DFT results

crystal; symmetry; system; method; remark; result
Mg2ZnO3; P-3m1; +2% uniaxial strain along [0001]; rigid-ion Morse (force field); -; "strain energy Es 3.222 meV atom⁻¹; uniaxial tensile stress (negative in compression) 5.566 GPa"
GaAlSb2 (gallium aluminum antimonide); P3m1; -1% isotropic strain within the (11-20) plane; DFT (PBEsol); -; "strain energy Es 2.082 meV atom⁻¹; average of the two in-plane principal stresses (tension taken as positive) -1.111 GPa"
Zn2SSe; P-4m2; +3% isotropic strain within the (001) plane; Stillinger-Weber (force field); -; "strain energy Es 11.85 meV atom⁻¹; average of the two in-plane principal stresses (tension taken as positive) 2.919 GPa"
intermetallic CoAgCu2; Pmm2; [001] axis strained by +1.6%, remaining dimensions unchanged; EAM (force field); -; "strain energy Es 1.659 meV atom⁻¹; uniaxial tensile stress (negative in compression) 2.457 GPa"
delafossite AgInO2; R-3m; -0.5% isotropic strain within the (0001) plane; PET-MAD-S 1.6 (machine-learned potential); -; "strain energy Es 0.451 meV atom⁻¹; average of the two in-plane principal stresses (tension taken as positive) -0.999 GPa"
Sr3Ru2O7; I4/mmm; +1% uniaxial strain along [100]; DFT (PBE); doubtful; strain energy Es 0.950 meV atom⁻¹
Ge7Sn; P3m1; -3% isotropic strain within the (0001) plane; DFT (PBE); -; "strain energy Es 20.74 meV atom⁻¹; average of the two in-plane principal stresses (tension taken as positive) -4.318 GPa"
AlGa3P4 (aluminum gallium phosphide); P-43m; -2.4% isotropic strain within the (001) plane; GFN1-xTB (tight binding); -; "strain energy Es 8.938 meV atom⁻¹; average of the two in-plane principal stresses (tension taken as positive) -2.776 GPa"
Nb2O5; Cmmm; -0.8% uniaxial strain along [100]; r2SCAN meta-GGA; doubtful: it includes the strain energy of another functional's geometry; strain energy Es 2.179 meV atom⁻¹
Si7C; P-43m; -4.5% biaxial strain in the (001) plane, other dimensions held; Tersoff (force field); -; "strain energy Es 62.89 meV atom⁻¹; average of the two in-plane principal stresses (tension taken as positive) -14.72 GPa"
Pt4GeSi3; Pmn21; +3.6% isotropic strain within the (010) plane; SevenNet-l3i5 (machine-learned potential); -; "strain energy Es 13.59 meV atom⁻¹; average of the two in-plane principal stresses (tension taken as positive) 3.624 GPa"
Hf2ZrTiO8; P-42m; -1.6% uniaxial strain along [100]; DFT (PBE); -; "strain energy Es 2.862 meV atom⁻¹; uniaxial tensile stress (negative in compression) -5.102 GPa"